Q: What does ωB97X-D3(BJ) give for gaseous HCOOMe (name: methyl formate)?
A: The Hirshfeld charge of the CH3 group is 0.16 e, the algebraically smallest Hirshfeld charge of an individual oxygen atom is -0.27 e, the most positive Hirshfeld charge on a single O atom is -0.14 e and the Hirshfeld charge of the CH group is 0.26 e.

Task: estimate the ωB97X-D3(BJ) result for gaseous CH3OO⁻ (singlet, anion of: methylperoxyl radical).
Answer: Hirshfeld charge of the CH3 group -0.14 e, algebraically smallest Hirshfeld charge of an individual oxygen atom -0.60 e and most positive Hirshfeld charge on a single O atom -0.26 e

Task: estimate the ωB97X-D3(BJ) result for gaseous MeCp⁺ (triplet, cation of: methylcyclopentadienyl radical) (remark: a ground state's spin is unsure).
Answer: Hirshfeld charge of the CH3 group 0.19 e, net Hirshfeld charge on the carbon atom carrying no hydrogen atoms 0.10 e, lowest net Hirshfeld charge on any CH fragment 0.17 e, maximum Hirshfeld group charge q_max(CH) 0.18 e, Hirshfeld spin density on the CH3 group 0.08 and net Hirshfeld spin on the carbon centre with no bonded hydrogen neighbours 0.35

Task: estimate the ωB97X-D3(BJ) result for gaseous nPrOH⁺ (doublet, cation of: 1-propanol).
Answer: Hirshfeld charge of the CH3 group 0.19 e, lowest net Hirshfeld charge on any CH2 fragment 0.24 e, maximum Hirshfeld group charge q_max(CH2) 0.35 e, Hirshfeld charge of the OH group 0.22 e, Hirshfeld spin density on the CH3 group 0.09 and lowest Hirshfeld group spin population ρs(CH2) 0.28

Q: What does ωB97X-D3(BJ) give for gaseous MeSO3H⁺ (doublet, cation of: methanesulfonic acid)?
A: The Hirshfeld charge of the CH3 group is 0.32 e, the S partial atomic charge (Hirshfeld) is 0.63 e, the Hirshfeld charge of the OH group is 0.19 e, the Hirshfeld charge on each O atom that bears no H is -0.07 e, the Hirshfeld spin density on the CH3 group is 0.00 and the spin population (Hirshfeld) of the sulfur atom is 0.01.

Task: estimate the ωB97X-D3(BJ) result for gaseous CH3CHF2 (name: 1,1-difluoroethane).
Answer: Hirshfeld charge of the CH3 group 0.05 e, Hirshfeld charge of the CH group 0.17 e and Hirshfeld charge on each F atom -0.11 e

Task: estimate the ωB97X-D3(BJ) result for gaseous PhNHMe⁺ (doublet, cation of: N-methylaniline).
Answer: Hirshfeld charge of the CH3 group 0.24 e, Hirshfeld charge of the NH group 0.18 e, net Hirshfeld charge on the carbon atom carrying no hydrogen atoms 0.10 e, lowest net Hirshfeld charge on any CH fragment 0.08 e, maximum Hirshfeld group charge q_max(CH) 0.14 e and Hirshfeld spin density on the CH3 group 0.05

Task: estimate the ωB97X-D3(BJ) result for gaseous C2H5I⁺ (doublet, cation of: iodoethane).
Answer: Hirshfeld charge of the CH3 group 0.14 e, Hirshfeld charge of the CH2 group 0.18 e, I partial atomic charge (Hirshfeld) 0.68 e, Hirshfeld spin density on the CH3 group 0.00, Hirshfeld spin density on the CH2 group 0.06 and spin population (Hirshfeld) of the iodine atom 0.94

Task: estimate the ωB97X-D3(BJ) result for gaseous nPrCOOH (name: butyric acid).
Answer: Hirshfeld charge of the CH3 group 0.01 e, lowest net Hirshfeld charge on any CH2 fragment 0.02 e, maximum Hirshfeld group charge q_max(CH2) 0.05 e, net Hirshfeld charge on the carbon atom carrying no hydrogen atoms 0.21 e, Hirshfeld charge of the OH group 0.00 e and net Hirshfeld charge on the oxygen atom carrying no hydrogen atoms -0.29 e

Task: estimate the ωB97X-D3(BJ) result for gaseous EtCOOH (name: propionic acid).
Answer: Hirshfeld charge of the CH3 group 0.03 e, Hirshfeld charge of the CH2 group 0.04 e, net Hirshfeld charge on the carbon atom carrying no hydrogen atoms 0.19 e, Hirshfeld charge of the OH group 0.01 e and net Hirshfeld charge on the oxygen atom carrying no hydrogen atoms -0.28 e

Q: What does ωB97X-D3(BJ) give for gaseous nOctSH (name: 1-octanethiol)?
A: The Hirshfeld charge of the CH3 group is 0.00 e, the lowest net Hirshfeld charge on any CH2 fragment is 0.00 e, the maximum Hirshfeld group charge q_max(CH2) is 0.02 e and the Hirshfeld charge of the SH group is -0.03 e.